Q: What does r²SCAN give for a neutral manganese-on-tellurium antisite in CuMnTe2 (P-4m2) (relative to the pure elements, supercell of 32 atoms)?
A: The formation enthalpy is 2.21 eV.

Q: What does GGA-PBEsol give for a neutral oxygen vacancy (next to 6 Zn) in MgZn3O4 (P2_1/m) (relative to the pure elements, supercell of 32 atoms)?
A: The formation enthalpy is 4.19 eV.

Task: estimate the r²SCAN result for a neutral silver-on-platinum antisite in ScPt2Ag (I4/mmm) (relative to the pure elements, supercell of 32 atoms).
Answer: formation enthalpy 1.08 eV

Task: estimate the AM05 result for a neutral native sodium interstitial in NaBiZr2O6 (C2/m) (relative to the pure elements, supercell of 30 atoms) (remark: doubtful: it includes the strain energy of another functional's geometry).
Answer: formation enthalpy 0.36 eV

Q: What does vdW-DF-C09 give for a neutral magnesium vacancy in MgS (F-43m) (supercell size: 54 atoms, chemical potential limit: Mg-rich) (remark: doubtful: it includes the strain energy of another functional's geometry)?
A: The formation enthalpy is 6.27 eV.

Q: What does GGA-PBEsol give for a neutral oxygen vacancy in Rb3PtO4 (I4/mmm) (relative to the pure elements, supercell of 32 atoms)?
A: The formation enthalpy is 0.84 eV.

Q: What does PET-OMat-S (machine-learned potential) give for a neutral platinum vacancy (site 3 of 4) in Hf2Pt9Pd (P4/mmm) (relative to the pure elements, supercell of 24 atoms)?
A: The formation enthalpy is 1.89 eV.

Q: What does HSE give for a neutral zinc-on-aluminum antisite in Zn2CrAl3O8 (R-3m) (relative to the pure elements, supercell of 28 atoms) (remark: doubtful: it includes the strain energy of another functional's geometry)?
A: The formation enthalpy is 6.30 eV.

Q: What does LDA give for a neutral potassium-on-indium antisite in K2NaInAs2 (C2/c) (relative to the pure elements, supercell of 24 atoms) (remark: doubtful: it includes the strain energy of another functional's geometry)?
A: The formation enthalpy is 1.92 eV.

Q: What does MACE-MPA-0 (machine-learned potential) give for a neutral Ni vacancy in TiNi4Au (F-43m) (24-atom cell, from the pure elements)?
A: The formation enthalpy is 1.21 eV.

Task: estimate the r²SCAN result for a neutral bromine vacancy (site 2 of 3) in K2Li3Br5 (C2/m) (relative to the pure elements, supercell of 30 atoms) (remark: doubtful: it includes the strain energy of another functional's geometry).
Answer: formation enthalpy 4.57 eV

Q: What does r²SCAN give for a neutral nickel vacancy in HMnNiO3 (Cmc2_1) (relative to the pure elements, supercell of 24 atoms)?
A: The formation enthalpy is 2.52 eV.

Task: estimate the r²SCAN+D3(BJ) result for a neutral C vacancy in Y8C3NS4 (R-3m) (32-atom cell, from the pure elements).
Answer: formation enthalpy 2.19 eV

Q: What does GGA-PBEsol give for a neutral O vacancy in SrMnAsO6 (P312) (27-atom cell, from the pure elements)?
A: The formation enthalpy is 0.69 eV.

Q: What does r²SCAN+rVV10 give for a neutral sulfur-on-lead antisite (site 3 of 3) in PbCdS2 (P1) (relative to the pure elements, supercell of 24 atoms)?
A: The formation enthalpy is 2.22 eV.

Task: estimate the SevenNet-0 (machine-learned potential) result for a neutral oxygen vacancy (next to 1 Sn) in Ba4LaSn3O12 (Im-3m) (relative to the pure elements, supercell of 40 atoms).
Answer: formation enthalpy 1.04 eV

Task: estimate the r²SCAN result for a neutral Cd interstitial in MgCd2HgTe4 (I-42m) (40-atom cell, from the pure elements).
Answer: formation enthalpy 1.91 eV

Q: What does vdW-DF-cx give for a neutral yttrium vacancy in Y3Ir2NiAl3 (P31m) (relative to the pure elements, supercell of 27 atoms) (remark: doubtful: it includes the strain energy of another functional's geometry)?
A: The formation enthalpy is 4.05 eV.

Q: What does GGA-PBEsol give for a neutral N vacancy in SrCaNI (P63mc) (32-atom cell, from the pure elements) (remark: doubtful)?
A: The formation enthalpy is 3.06 eV.

Task: estimate the r²SCAN result for a neutral copper vacancy in Y3CuO (Cmcm) (relative to the pure elements, supercell of 30 atoms).
Answer: formation enthalpy 1.23 eV

Q: What does BEEF-vdW give for a neutral tellurium vacancy (site 3 of 4) in Mo3VSe4Te4 (P3m1) (relative to the pure elements, supercell of 36 atoms) (remark: doubtful: it includes the strain energy of another functional's geometry)?
A: The formation enthalpy is 2.17 eV.

Q: What does GGA-PBEsol give for a neutral native indium interstitial in InGa2AlAs4 (I-4) (relative to the pure elements, supercell of 40 atoms)?
A: The formation enthalpy is 3.54 eV.

Q: What does r²SCAN+D4 give for a neutral native phosphorus interstitial in Ga6NP5 (C222) (relative to the pure elements, supercell of 24 atoms)?
A: The formation enthalpy is 2.67 eV.

Task: estimate the BLYP result for a neutral Au vacancy (site 2 of 2) in Sr2Au6AgZn (C2/m) (30-atom cell, from the pure elements) (remark: doubtful: it includes the strain energy of another functional's geometry).
Answer: formation enthalpy 0.44 eV

Q: What does r²SCAN give for neutral interstitial nitrogen in ZrTi3Ge2 (I4mm) (relative to the pure elements, supercell of 30 atoms)?
A: The formation enthalpy is -0.88 eV.

Q: What does r²SCAN+rVV10 give for a neutral antimony vacancy in HfNi6Sb (P4/mmm) (relative to the pure elements, supercell of 32 atoms)?
A: The formation enthalpy is 2.58 eV.

Task: estimate the r²SCAN result for a neutral Zr vacancy in Hf3Zr3CoSb2 (P-62m) (27-atom cell, from the pure elements).
Answer: formation enthalpy 3.02 eV

Q: What does GGA-PBEsol give for a neutral tantalum vacancy in TaNb5As3P3 (Imm2) (relative to the pure elements, supercell of 48 atoms)?
A: The formation enthalpy is 3.76 eV.

Q: What does r²SCAN+SOC give for a neutral indium vacancy (next to 12 In) in In7Al (Fm-3m) (supercell size: 32 atoms, chemical potential limit: Al-rich) (remark: doubtful)?
A: The formation enthalpy is -0.13 eV.

Task: estimate the GGA-PBEsol result for neutral interstitial copper in KVS2O8 (C2/m) (relative to the pure elements, supercell of 36 atoms).
Answer: formation enthalpy 2.27 eV

Q: What does PET-OMat-S (machine-learned potential) give for a neutral copper-on-silver antisite (next to 8 Ag and 4 Cu) in Ag7Cu (I4/mmm) (supercell size: 32 atoms, chemical potential limit: Ag-rich)?
A: The formation enthalpy is -0.10 eV.

Task: estimate the rev-vdW-DF2 result for a neutral Se-on-Sn antisite (site 2 of 2) in TaSn3Se8 (P-3m1) (36-atom cell, from the pure elements).
Answer: formation enthalpy 1.35 eV